zinc-blende HgTe, (001) in-plane biaxial strain of -1.5% / hybrid DFT (HSE06) / energy relative to the unstrained cell 1.984 meV/atom / mean in-plane stress, positive in tension -0.646 GPa
orthorhombic MgAl (space group Cmcm) / DFT (r2SCAN) / density of states within about 0.2 eV of the Fermi level 0.403 states/eV per atom / Drude plasma energy (mean over directions) 8.747 eV / resistivity times mean free path, ρλ (mean over directions) 8.383 10⁻¹⁶ Ω m²
MgLa2N2 (space group I4/mmm) / DFT (LDA) / density of states within about 0.2 eV of the Fermi level 0.392 states/eV per atom
cubic Y6Al2N (space group Fm-3m) / DFT-PBEsol / lowest optical phonon at the zone centre (negative if imaginary) 51.43 cm⁻¹ / electrons' mean free path at 300 K 5.475 nm
AlBNP (space group Pmm2) / PET-MAD-S 1.6 (machine-learned potential) (remark: doubtful: it relaxed to a cell whose proportions differ from the given one's by over 8%; without LO-TO splitting) / highest zone-center phonon 817 cm-1
BaSiP2O8 (space group C2/m) / DFT (r2SCAN) / electron effective mass 0.53 m_e
rhombohedral CaZrN2 (space group R-3m), under an applied pressure of 8 GPa / DFT-PBEsol / lowest optical phonon at the zone centre (negative if imaginary) 170.2 cm⁻¹
monoclinic Sc2Si2Se7 (space group C2/m) / DFT-PBEsol / shear modulus (Hill average) 22.43 GPa / Young's modulus (Hill average) 58.38 GPa / Poisson's ratio (Hill average) 0.301 / longitudinal speed of sound in a polycrystal 4.353 km/s / transverse speed of sound in a polycrystal 2.321 km/s
Y3PdAl3Ge2 (space group P-62m) / hybrid DFT (HSE06) / density of states within about 0.2 eV of the Fermi level 0.360 states/eV per atom
cubic Co3Si (space group Pm-3m) / MACE-MPA-0 (machine-learned potential) / volume 10.5 Å³/atom
tetragonal PoAlGaO4 (space group I-4m2) / r2SCAN+D4 / volume 18.8 Å³/atom
tetragonal MgSc2Ir (space group P4/mmm) / DFT (r2SCAN) / resistivity times mean free path, ρλ (along c) 12.54 10⁻¹⁶ Ω m²
rhombohedral Ba2FeGa (space group R3m) / MACE-MPA-0 (machine-learned potential) / volume 39.9 Å³/atom
orthorhombic CaAg4P2 (space group Cmmm), (001) in-plane biaxial strain of +1.6% / DFT (r2SCAN) / calculated band gap 0.00 eV
stannite Cu2HgGeTe4 (space group I-42m), same cell size and shape as Cu2HgSiTe4 / hybrid DFT (HSE06) / calculated band gap 0.40 eV
Hf2N2Se (space group P63/mmc) / DFT (LDA) / shear modulus (Hill average) 82.71 GPa / Young's modulus (Hill average) 215.6 GPa / elastic constant C11 301.3 GPa / elastic constant C12 166.2 GPa / elastic constant C13 108.0 GPa
rhombohedral NaGeCl3 (space group R3c) / DFT-PBEsol (remark: doubtful) / electron effective mass 0.81 m_e
tetragonal Sc3Li2Zn (space group P4/mmm) / MACE-MPA-0 (machine-learned potential) / bulk modulus 40 GPa
orthorhombic FrRbKNaOBr2 (space group Imm2) / hybrid DFT (HSE06) (remark: doubtful: it includes the strain energy of another functional's geometry) / energy of mixing from FrRbK2OBr2 and FrRbNa2OBr2 in the I4mm structure -6.007 meV/atom
Pt4InGa3Ge4 (space group P-43m) / DFT-PBEsol / Poisson's ratio (Hill average) 0.406 / longitudinal speed of sound in a polycrystal 3.896 km/s / transverse speed of sound in a polycrystal 1.548 km/s / elastic Debye temperature 198.7 K
tetragonal LaScP (space group I4/mmm) / r2SCAN-L (remark: doubtful: the cell isn't fully relaxed) / volume 23.5 Å³/atom
zinc-blende CdS (space group F-43m), +1% uniaxial strain along [001] / TASK / calculated smallest direct gap 2.588 eV [experiment: unstrained CdS (sphalerite, F-43m): band gap = 2.42 eV (298 K)]
tetragonal RbHgF (space group P4/nmm) / hybrid DFT (HSE06) (remark: doubtful: it relaxed to a cell whose proportions differ from the given one's by over 8%) / formation energy -1.76 eV/atom
tetragonal NbIr2Cu (space group I4/mmm) / DFT (LDA) / volume 14.1 Å³/atom
SnGe3C2 (space group Cm), at 2 GPa / mBEEF / density of states within about 0.2 eV of the Fermi level 0.279 states/eV per atom
hexagonal CuAlBi (space group P6_3mc) / DFT-PBEsol / formation energy 0.14 eV/atom
TiTaMo3 (space group Fmm2) / DFT (LDA) / density of states within about 0.4 eV of the Fermi level 0.892 states/eV per atom
monoclinic Ga6AsP2Sb3 (space group C2/m) / BEEF-vdW / density of states within about 0.4 eV of the Fermi level 0.443 states/eV per atom
ScRhCuAl (space group F-43m) / DFT (LDA) / formation energy -0.70 eV/atom
rhombohedral RbYSeTe (space group R3m) / DFT-PBEsol / elastic Debye temperature 214.6 K
rhombohedral KTlI2 (space group R3m), uniaxial ε_[11-20] = +4.5%, ε_⊥ = 0 / DFT (r2SCAN) / lowest optical phonon at the zone centre (negative if imaginary) 33.30 cm⁻¹ / mean electronic relative permittivity 3.550 / long-wavelength refractive index (mean over directions) 1.884
tetragonal Cs4In4PoTe3 (space group I4mm) / DFT (r2SCAN) (remark: doubtful: the gap is so narrow that the bands may be crossed or inverted) / calculated smallest direct gap 0.364 eV